DFT results

first transition state in the aqueous cleavage of the Si-Si bond of SiH2(OH)-SiH2PH2 (a cluster model of phosphorus-doped silicon) by OH⁻, 3 further explicit waters, etchant at 1 mol/L, associative path; at this point: Si-O forms and 2 H transfers by ωB97M-V/SMD//B3LYP-D4 => Wiberg bond order (WBO) of the silicon–silicon bond to the leaving group 0.93, charge of the central Si in Knizia's intrinsic atomic orbital scheme 0.88 e, IAO-derived partial atomic charge on the Si being displaced 0.33 e, Wiberg bond index (WBI) for the incipient Si–O bond 0.18
bare copper(111), RuO4 adsorbed on a full inhibitor layer of diethyl sulfide (bound by Et2S → C4H9S* + ½ H2; 2.7 per nm²), less one molecule per cell,, 1.48 nm² cell, gas at 10 Pa by transition-state theory on r2SCAN+rVV10 (remark: not checked against measurements; with estimated vibrations) => base-10 logarithm of the equilibrium fractional coverage of the intact adsorbate at 250 °C, without reactions 0.0
Al3Sc (space group Pm-3m, No. 221), Mo replacing Al at the coherent twin interface with (111) twin plane, a mirror twin by PBEsol on rescaled r2SCAN geometries (VASP) (remark: not checked against measurements) => segregation energy at the site closest to the fault plane (negative = bound) -0.106 eV
Cu2O(100) model of the Cu native oxide, with 5.6 bridging OH sites per nm², reaction O-H* + AlMe2(OiPr) → O-AlMe(OiPr)* + CH4 (AlMe2(OiPr) = isopropoxodimethylaluminium), 1.43 nm² cell, gas at 10 Pa by transition-state theory on optB88-vdW//r2SCAN+rVV10 (remark: r2SCAN+rVV10 missed its lab check on sticking probabilities; includes a rearrangement of the surface; with estimated vibrations) => log10 k_fwd (k_fwd in s⁻¹, adsorbed reactant) at 250 °C 7.8
non-crystalline RuO2 skin on Ru(0001) carrying 3.8 OH groups per nm² (native oxide of ruthenium, modelled), H2 adsorbed, 1.57 nm² cell by r2SCAN+rVV10 (remark: not checked against measurements; one patch of a glass that a learned potential made) => E_ads of the molecule (negative = bound) -0.27 eV
Cl atom transfer from adsorbed SiCl2I2 to the Si-terminated (112) surface of tetragonal WSi2, leaving SiClI2* by harmonic transition-state theory on RPBE//rev-vdW-DF2 (remark: further bonds break past the saddle) => log10(k_rev/s⁻¹) at 300 °C, per site at unit coverages -0.6, log10 γ at 300 °C, γ = reaction probability per gas-surface collision -7.0
gas-phase dissociation GaMe2(dmp)⁺ → GaMe(dmp)⁺ + CH3, dmp: 3-dimethylaminopropyl by ωB97M-V//ωB97X-D3(BJ) (remark: not checked against measurements) => dissociation energy at 0 K 0.70 eV
reaction SiCH3* → CH3* + Si* on Si-terminated hexagonal MoSi2(10-11) by rev-vdW-DF2 (remark: not checked against measurements) => reaction energy relative to isolated adsorbed species, without coadsorbate interactions 0.12 eV
gas-phase dissociative electron attachment e⁻ + TaCl4(NHMe) → TaCl3(NHMe) + Cl⁻ by PBE0-D3(BJ)//ωB97X-D3(BJ) (remark: not checked against measurements) => thermochemical threshold at 0 K 0.32 eV
bare Ru(0001), ordered monolayer of the alcohol C8H18O (R-OH → RO* + ½ H2, R = octyl), 5.29 molecules per nm², 1 per cell by rev-vdW-DF2 (remark: this kind of calculation missed its lab check; such tilts were far too large) => tail tilt angle θ from the surface normal 26 deg
gaseous In(C9H15N2)(Me)2 (C9H15N2 has SMILES CC(C)(C)NCc1ccc[n-]1), from the crystal with space group P21/c, 4 formula units per primitive cell, hypothetical packing copied from the Al analogue by rev-vdW-DF2 => permanent dipole moment 5.42 D, mean In-N bond length 2.285 angstrom, mean In-C bond length 2.171 angstrom
gas-phase dissociation SnCl2(OMe)⁺ → SnCl(OMe)⁺ + Cl by ωB97M-V//ωB97X-D3(BJ) (remark: not checked against measurements) => dissociation energy at 0 K 2.76 eV
N2 adsorbed on Ir(111) with a precoverage of 7.8 NH nm⁻², 1.03 nm² cell by optB88-vdW//rev-vdW-DF2 (remark: the same calculation in rev-vdW-DF2 missed its lab check on clean surfaces; the layer rearranges into a higher form than its reference, and a lower one may exist) => adsorption energy E_ads (negative = bound) -0.41 eV, shift in adsorption energy vs. the clean surface (positive if weaker) 0.19 eV
gas-phase MoO2Br2 + AlH(CH3)2 ligand-exchange product complex before dissociation into MoH(O)2Br and Al(CH3)2Br, singlet by PBE0-D3(BJ)//ωB97X-D3(BJ) (remark: not checked against measurements) => 298 K enthalpy referenced to the isolated reactants -158.8 kJ mol⁻¹
Ta (space group Im-3m, No. 229), [001] step on the (110) surface, unreconstructed, one layer high by r2SCAN+rVV10 on rescaled PBEsol geometries (remark: not checked against measurements; fitted to a few narrow terraces) => A in the step energy per length β(w) = β0 + A/w² (w = terrace width) 362 meV Å
gas-phase reaction BMe2(OEt) → BMe2(OH) + C2H4 by transition-state theory on r2SCAN-D4//PBE0-D3(BJ) (remark: not checked against measurements) => log10 of the high-pressure-limit rate constant in s⁻¹ at 200 °C -13.7, log10 of the high-pressure-limit rate constant in s⁻¹ at 300 °C -8.9, log10 of the high-pressure-limit rate constant in s⁻¹ at 400 °C -5.5
C at the [-111] Σ13 (431) symmetric tilt grain boundary in bcc Mo, one solute atom per 1.01 nm² by DFT (PBEsol) (remark: only its sign in r2SCAN was checked against measurements) => change in ideal work of separation per segregant atom, Rice-Wang thermodynamic model, segregant at its most favourable site on either fracture surface (negative if embrittling) 0.37 eV
interstitial B at the Si-terminated CoSi2(111)/Ti(0001) coincidence interface, one solute atom per 0.86 nm², matched at 7:12 surface cells, rotated by 10.9°, Ti strained by -2.2% and -2.2% by RPBE (remark: the same calculation in r2SCAN missed its lab check; an idealized interface, with no sites tried inside the Ti; the partner has distorted; the fracture surfaces are metastable; the interface was relaxed in a higher electronic state; the conductor would break within itself first) => change in ideal work of separation per segregant atom, Rice-Wang thermodynamic model, segregant on the Ti fracture surface (negative if embrittling) -0.22 eV
clean (111) surface of aluminum, surface Al atom (bonded to 9 Al, and to N of the adsorbate; 0.3 Å above the adsorbate-free surface's top heavy atom) beside intact adsorbed aniline, coverage 0.91 per nm² by r2SCAN on r2SCAN+rVV10 geometries => atoms-in-molecules (AIM) charge on Al in the ground state 0.50 e, Q_Bader of Al (final state, incl. core-hole charge) -0.79 e
α-GeSe (space group Pnma, No. 62), Cr interstitial defect by DD-RSH-CAM (remark: a lower state may be missing; a less sure level; less sure for a partly filled d or f shell; this method missed its lab check) => (2+/+) level relative to the valence band maximum 0.69 eV, (2+/+) level's depth below the conduction band minimum 0.61 eV
amorphous InGaZnO4 quenched at 3 K/ps, Zn atom (bonded to 4 O; 3.96 Å from the defect) at an O vacancy holding one H (charge -1; as H on metal; the missing O was bonded to 3 In; nearest metals In at 1.9 Å, In at 1.9 Å, In at 2.0 Å, Zn at 2.9 Å and Ga at 3.5 Å) by HSE06 on r2SCAN geometries (remark: such values missed their lab check; a learned potential made the glass; metals trap two of the electrons, and in HSE06 such forms are almost never as stable as charge +1; includes a lasting rearrangement of the glass) => nuclear quadrupole coupling constant C_Q of ⁶⁷Zn 20.2 MHz
gas-phase reaction SnH3(nPr) → SnH2 + C3H8 by transition-state theory on ωB97M(2)//PBE0-D3(BJ) (remark: not checked against measurements) => log10 of the high-pressure-limit rate constant in s⁻¹ at 200 °C -12.2, log10 of the high-pressure-limit rate constant in s⁻¹ at 300 °C -7.7, log10 of the high-pressure-limit rate constant in s⁻¹ at 400 °C -4.5
amorphous SiO2 with a surface OH density of 4.1 nm⁻², intact adsorbed Sn(NMe2)4, coverage 0.69 per nm² by r2SCAN on r2SCAN+rVV10 geometries (remark: one small patch, and a learned potential made the glass; the surface is metastable, as it has a lower form; at best metastable, as a reacted form is lower) => vacuum-level shift upon adsorption (vs. the adsorbate-free surface) -0.87 eV
*SiHBr2 → *SiBr2 + *H on Mo3Si(110) (Si-terminated) by harmonic transition-state theory on r2SCAN+rVV10//rev-vdW-DF2 (remark: the same calculation in rev-vdW-DF2 missed its lab check on barriers) => decadic logarithm of the forward rate coefficient in s⁻¹ at 200 °C 9.4, decadic logarithm of the forward rate coefficient in s⁻¹ at 300 °C 10.1, decadic logarithm of the forward rate coefficient in s⁻¹ at 400 °C 10.6, log10(k_rev/s⁻¹) at 300 °C, per site at unit coverages 11.4